LaPdAl2Ge (C2) by DFT-PBEsol (remark: doubtful: it relaxed to a cell whose proportions differ from the given one's by over 8%) -> volume per atom 19 Å^3/atom
Ti₂TaMo₆ (C2/m), (010)-oriented surface, 19.8 Å thin film by rMS-RPBEl -> work function φ 4.6 eV
Ta₄Nb₃ (R3̄m), (0001)-oriented surface, 13.2 Å thin film by r²SCAN+SOC -> surface formation energy 2.9 J m⁻²
KAuC₂ (P4/mmm) by DFT-r2SCAN -> volume per atom 23 Å^3/atom
Co₇Cu (Fm3̄m), gold substituting for copper, site fraction 1/4 by DFT-r2SCAN -> near-Fermi-level density of states (DOS, window half-width ≈ 0.4 eV) 0.910 states/eV per atom, spin polarisation of the electronic states near the Fermi level -71.31 %, total magnetic moment per cell 51.56 μ_B, largest single-site spin moment (m_max) 1.942 μ_B
Ca2Ru3O8 (P1), Sb substituting for Ru (site 2 of 3), 1 in 6 by DFT (LDA) -> calculated electronic gap between occupied and empty levels 0.000 eV
In4Al3PAs6 (R3m), neutral Al-on-As antisite (site 3 of 6), 42-atom cell by DFT-PBEsol (remark: doubtful: it relaxed to a cell whose proportions differ from the given one's by over 8%) -> total magnetic moment per cell 0.667 μ_B, largest single-site spin moment (m_max) 0.087 μ_B
Ir₂PtGe₄ (C2/m), (001)-oriented surface, 5.6 Å thin film by DFT-r2SCAN -> work function φ 4.6 eV
V₁₂AuSi₃ (Pmmm), manganese substituting for vanadium (site 4 of 5), site fraction 1/24 by SG4 -> near-Fermi-level density of states (DOS, window half-width ≈ 0.4 eV) 1.159 states/eV per atom
CaCuAsF (P4/nmm) by MS-PBEl -> near-Fermi-level density of states (DOS, window half-width ≈ 0.4 eV) 0.356 states/eV per atom
GdNbO4 (P2/c), (001) surface, 10.6 Å film by HSE03 -> ionisation energy 8.0 eV
Pd2AgSn (P4/mmm), Au substituting for Pd, 1 in 16 by SCAN+rVV10 -> near-Fermi-level density of states (DOS, window half-width ≈ 0.4 eV) 0.448 states/eV per atom
Sr2Zr2Sb2OF2 (I4/mmm), (100) surface, 4.3 Å film by DFT-HSE06 -> calculated E_g 0.4 eV
HfZrAsP (P63mc), Sb substituting for P, 1 in 8 by rev-vdW-DF2 (remark: doubtful: it includes the strain energy of another functional's geometry) -> substitution energy E_sub 2.7 eV
Pt₇Ni₂ (P3̄1m) by DFT-PBEsol -> aggregate shear-wave velocity V_S 2.171 km s⁻¹, elastic Debye temperature θ_D 300.1 K
Hg₂Al₃GaSe₄Te₄ (C2) by DFT-PBEsol -> E_f -0.5 eV atom⁻¹